crystal  space group  case  method  remark  surface energy γ [J/m^2]
VW  Fd-3m  (331) surface  PBEsol  -  3.37
HgGeTe  P3m1, #156  (01-12) facet  r2SCAN+rVV10  -  0.37
La-Sc compound La5Sc  Cmcm, #63  (010) facet  LDA  -  0.88
Zr-Al compound ZrAl2  Cmmm, #65  (511) facet  r²SCAN  -  1.77
zirconium tungsten silicide Zr2W3Si  P6_3/mmc, #194  (10-12) facet  r²SCAN  -  2.67
lanthanum beryllium oxide La2Be2O5  C2/c, #15  (11-1) facet  r²SCAN  -  1.17
Al2CO  I-42d, #122  (110) facet  r²SCAN  -  2.05
tantalum tungsten carbide Ta2WC3  P6_3mc, #186  (10-11) facet  r²SCAN  -  3.07
rubidium niobium molybdenum oxide RbNb3Mo2O14  Imm2, #44  (101) facet  r²SCAN  perhaps lowered by a distortion  0.65
Zr-Nb-Fe-Rh compound ZrNbFe3Rh  R3m, #160  (02-21) facet  r²SCAN  -  2.33
K6LiAl3Ge2O12  P1, #1  (01-1) facet  r²SCAN  perhaps lowered by a distortion  0.80
Os-Pt compound OsPt2  Immm, #71  (051) facet  r²SCAN  -  2.11